DFT results

| Compound | Symmetry | Functional | Remark | Result |
|---|---|---|---|---|
| Cu4PdAg3Hf4 | No. 25 | SOGGA | doubtful: it includes the strain energy of another functional's geometry | ΔE relative to the I4mm configuration -1.685 meV/atom |
| Pd5Ni5Nb2 | No. 47 | MS2 | - | near-Fermi-level density of states (DOS, window half-width ≈ 0.4 eV) 0.859 states/eV per atom |
| hexagonal barium titanium selenide | - | PBEsol | doubtful | near-Fermi-level density of states (DOS, window half-width ≈ 0.2 eV) 0.366 states/eV per atom |
| Pt7Co2 | No. 69 | HSE06 | - | volume per atom 14.7 Å³ per atom |